Simulation summary

B3 LiCl
functional: PET-OMAD-S (machine-learned potential)
remark: doubtful: it includes the strain energy of another functional's geometry
energy relative to the I4/mmm structure: -38.59 meV/atom

BaO2 in Pnma
functional: r²SCAN
energy relative to the I4/mmm structure: 23.04 meV/atom

MnP4 (manganese phosphide) in I4/mmm, tetragonal, relaxed from Immm
functional: PET-OMat-S (machine-learned potential)
remark: not the ground state
energy relative to the I4/mmm structure: 0.00 meV/atom

Nb2O5 (niobium oxide) in Pbam, orthorhombic
functional: r²SCAN
energy relative to the I4/mmm structure: -72.99 meV/atom